Simulation summary

According to r²SCAN, the (105) facet of tetragonal Mg2PdTe2 (magnesium palladium telluride) (I-42d, No. 122) has a surface energy γ of 0.5 J m-2. According to r²SCAN, monoclinic BiSc3Ti5O16 (bismuth scandium titanium oxide) (C2/m, No. 12) (spin polarisation off) has a formation energy from the elements of -3.3 eV atom⁻¹. According to r²SCAN, RbMnN2 (Cmce) has a magnetic moment per atom of 0.0 μ_B/atom. At the r²SCAN level, monoclinic Mg2Ni3O6 (magnesium nickel oxide) (C2/m, No. 12) shows a K0 of 155 GPa. According to r2SCAN+rVV10, tetragonal BaGe3 (barium germanide) (I4/mmm, No. 139) has a formation energy from the elements of -0.4 eV atom⁻¹. According to r²SCAN, monoclinic GeWO4 (P21/c, No. 14) has a formation energy from the elements of -1.9 eV atom⁻¹. According to DD-RSH-CAM with spin-orbit coupling, hexagonal Li2Ba2AgAsTe2 (P63mc, No. 186) has a theoretical bandgap energy of 1.2 eV. At the r2SCAN+rVV10 level, cubic BaMg4Te4S (P213, No. 198) shows a shear elastic modulus of 13 GPa and an elastic modulus (E) of 34 GPa. According to r2SCAN+U, monoclinic La2MgMnO6 (lanthanum magnesium manganese oxide) (P21/c, No. 14) has a formation energy from the elements of -3.2 eV atom⁻¹. At the r2SCAN+rVV10 level, trigonal BiInSe3 (bismuth indium selenide) (P321, No. 150) shows a mean atomic volume of 28 Å³/atom. According to r²SCAN, monoclinic Cs2InGaSe4 (cesium indium gallium selenide) (C2, No. 5) has a K0 of 13 GPa. According to r²SCAN, the (110) facet of cubic Na3BaMo4O12 (sodium barium molybdenum oxide) (Im-3, No. 204) has a surface energy γ of 1.2 J m-2. At the r²SCAN level, the (001) surface of PbYO (P4/nmm) (remark: on the Y side of (001), nearest to Y) shows a dissociative adsorption barrier of gas-phase H2 (r2SCAN) of 0.14 eV. At the r²SCAN level, the (001) facet of tetragonal Zr3Ru12AlC4 (zirconium ruthenium aluminum carbide) (P4/mmm, No. 123) (remark: on the ZrRu2Al side of (001), next to Ru and Zr) shows a dissociative adsorption barrier of gas-phase N2 (r2SCAN) of 0.36 eV, a ΔE‡_diss(N2*, r²SCAN) of 2.03 eV, a TS energy for N2 bond scission calculated with the r2SCAN meta-GGA of 0.36 eV and a r2SCAN energy of N2 fragments coadsorbed on neighboring sites of -0.54 eV. According to r2SCAN+rVV10, monoclinic Rb4NaVWO4F8 (Cm, No. 8) has a shear elastic modulus of 22 GPa and an elastic modulus (E) of 56 GPa. According to r²SCAN, rhombohedral As2S9 (R32, No. 155) has a magnetic moment per atom of 0.0 μ_B/atom.